Nb2S [P4/nmm, tetragonal]
functional: r2SCAN meta-GGA
density of states within about 0.2 eV of the Fermi level: 0.639 states/eV per atom